First-principles data

Within GGA-PBEsol, In2Al5P3Sb4 in R3m is found to have a compression modulus of 59 GPa.
The (100) face of gold tin antimonide AuSn5Sb4 in No. 139 (8.5 Å film) was studied in SG4, where its workfunction equals 4.5 eV.
a (110)-oriented intermetallic FeCo4Al5 surface in No. 123 (8.0 Å film) was studied in r²SCAN (remark: doubtful), where its workfunction equals 4.8 eV.
Within GGA-PBEsol, the neutral Vac_Sn defect (site 2 of 3) in ordered SnS0.2Te0.8 in No. 12 (30-atom cell, from the pure elements) is found to have an E_f of 0.8 eV.
a (10-10)-oriented intermetallic CaHgSn surface in No. 186 (16.6 Å film) was studied in BEEF-vdW (remark: doubtful: it includes the strain energy of another functional's geometry), where its E_surf equals 0.7 J m-2.
Ni10Au2In3Co in Pmmm was studied in GGA-PBEsol, where its density of states within about 0.4 eV of the Fermi energy equals 1.038 states/eV per atom, its spin polarization around the Fermi energy equals -41.48 %, its isotropic shear modulus μ (Hill approximation) equals 69.30 GPa, its Hill Young's modulus EH equals 184.2 GPa, its maximum local spin moment equals 2.026 Bohr magnetons and its alloy formation enthalpy from the I4/mmm parent compounds Ni5AuIn2 and Ni5AuCo2 equals 20.53 meV/atom.
Within GGA-PBEsol, the neutral Vac_Se defect (site 2 of 2) in a sheet of Zr3S2Se4 (27-atom cell, from the pure elements) (remark: doubtful) is found to have an E_f of 2.5 eV.
Within r²SCAN+D3(BJ), Sn3S2Se4 in No. 12 is found to have a mean interlayer distance of 6.172 Å.
the yttrium scandium hafnium carbide YSc2Hf3C6 in No. 12 was studied in GGA-PBEsol, where its cell volume per atom equals 13 Å³/atom.
Within MACE-MPA-0 (machine-learned potential), the indium gold arsenide InAuAs2 in No. 12 is found to have a formation energy per atom of -0.1 eV/atom.
Cu2HgGeS3Se in No. 8 was studied in GGA-PBEsol, where its cell volume per atom equals 20 Å³/atom.
ordered Cs0.5K0.5ClF in No. 107 was studied in HISS, where its theoretical largest gap near EF equals 5.410 eV and its theoretical ε(lowest unoccupied) − ε(highest occupied) equals 5.410 eV.